Computed values

Within r²SCAN+rVV10, the (101) surface of AgGaTeS [I212121] (ending in Te over Ga and, on the other side, ending in Ag over S) is found to have an average surface formation energy of 0.49 J m-2 and an average of the principal surface stresses (mean of both faces, tension positive) of 0.1 N/m. Substitutional Ni on the Zn site (NiZn) in ZnGaON [Pca21] was studied in r²SCAN with HSE06 band edges (remark: further charges may be stable), where its ZPL energy for electron capture by the +1 charge state equals 1.69 eV, its lattice relaxation energy for electron capture by the +1 charge state equals 0.55 eV, its average phonon energy ⟨ħω⟩ for electron trapping at a defect of charge +1 equals 65 meV, its HR factor S, lower limit (e⁻ capture, charge state +1) equals 8.4, its classical ΔEb for nonradiative electron capture at charge +1 equals 0.59 eV and its peak emission energy Eem for electron capture at charge +1 (if radiative) equals 1.14 eV. Within DFT (r2SCAN), the (111) sodium hexafluoroantimonate surface [Fm-3m] (a half-occupied layer of Na termination above 3 F) is found to have a surface energy per unit area of 0.3 J m-2. Within DFT (r2SCAN), the (10-10) surface of CaNiAs [P-6m2] (ending in Ni over As and, on the other side, ending in Ca over As) is found to have an average surface formation energy of 1.23 J m-2 and an average of the principal surface stresses (mean of both faces, tension positive) of 0.8 N/m. Within DFT (r2SCAN), the (311) half-Heusler ScPtSb surface [F-43m] (a half-occupied layer of Sc termination above Pt and, on the other side, a half-occupied layer of Sc termination above Sb) is found to have an average surface formation energy of 1.53 J m-2, an energy separation of unfilled surface states below the conduction-band bottom of 0.64 eV and an average of the principal surface stresses (mean of both faces, tension positive) of 0.4 N/m. The (10-10) surface of Ti6Al2N [P-3m1] (ending in TiAl over 2 Ti) was studied in DFT (r2SCAN), where its mean in-plane tensile surface stress equals 1.7 N/m. Within r²SCAN+U, a random substitutional alloy of V0.875Ge0.125O2 [Pmma] (remark: The cell didn't keep the structure that is given, since the atoms of one kind of site moved 0.10 Å together, so its values are those of a distorted form) is found to have a ΔH_mix of -0.4 meV per atom, an Ω (regular solution model) of -0.010 eV per shared site, a total spin moment per atom of 0.29 μB per atom, a ρ_calc of 4.85 g/cc and a volume expansion relative to Vegard's rule of -0.1 %. the (001) La15GdO24 surface [C2] (La3GdO6 termination above LaO2 and, on the other side, LaO2 termination above O) was studied in DFT (r2SCAN), where its average surface formation energy equals 0.94 J m-2, its ESS − EV (filled surface states) equals 0.30 eV, its energy separation of unfilled surface states below the conduction-band bottom equals 0.40 eV and its average of the principal surface stresses (mean of both faces, tension positive) equals 0.1 N/m. Si on Al's site next to a vacancy of Al in theta-Al2O3 [C2/m] was studied in PBE0 (remark: the host may rearrange around Si_Al–v_Al(+2); the host may rearrange around Si_Al–v_Al(+1)), where its (+2/+1) charge transition level above the VBM equals 0.49 eV. Within r²SCAN+rVV10 with HSE06 band edges, Eu on Sn's site in Cs2Sn(NH2)6 [P-3] (in equilibrium with the phases into which the crystal would decompose) (remark: further charges may be stable) is found to have a formation energy (charge 0, Fermi level at VBM) of 1.53 eV, a formation energy (charge -1, Fermi level at VBM) of 3.15 eV and a formation energy (charge -2, Fermi level at VBM) of 7.33 eV. the (111) Cs2P3 surface [Fmmm] (Cs termination above P, Cs and P) was studied in r²SCAN+rVV10, where its perpendicular relaxation of the outermost cesium atoms away from the slab's central plane equals 0.00 Å. Within hybrid DFT (HSE06), a H–H defect pair (H_i–H_i) in zinc blende cadmium telluride [F-43m] (remark: shallow levels aren't counted) is found to have an only stable charge state of 0 e. Within DFT (r2SCAN), a dilute Ni dopant in cubic Laves phase TiCo2 (remark: it replaces Ti) is found to have a solution energy at the solubility limit of 0.01 eV, a ΔV of -4.1 Å³ per solute atom and a magnetic moment of the solute atom of 0.3 Bohr magnetons. Within DFT (r2SCAN), the (001) strontium orthostannate surface [P42/ncm] (2 O termination above 2 Sr) is found to have a surface energy per unit area of 0.8 J m-2. Within r²SCAN with HSE06 band edges, substitutional Al on the Zn site (AlZn) in ZnRhF5 [C2/c] (remark: further charges may be stable) is found to have an emission FWHM at room temperature for hole capture in charge state 0 of 0.55 eV. Within DFT (r2SCAN), the (010) Ag2GeSeS2 surface [Cmc21] (Ag2Se termination above Ge) is found to have a perpendicular relaxation of the outermost selenium atoms away from the slab's central plane of 0.19 Å and a perpendicular relaxation of the outermost silver atoms away from the slab's central plane of -0.87 Å.